Calculated properties

## amorphous Al3O3N, one triplet O2 molecule
rev-vdW-DF2 on r²SCAN+rVV10 geometries results
remark: not checked against measurements; a learned potential made the glass; the search can miss sites where the gas takes an electron or reacts; in some cells the gas is partly an ion, which semilocal DFT favours, or another electronic state may be lower, or some of the gas's spin passes to the glass
median over 5 cells of the minimum solution energy (relative to the free gas, negative if bound): 1.22 eV

## Ta2AlC (P63/mmc), Sb on C's site
r2SCAN results
remark: not checked against measurements
heat of solution of antimony (references: bulk Sb, diamond-phase carbon): 9.27 eV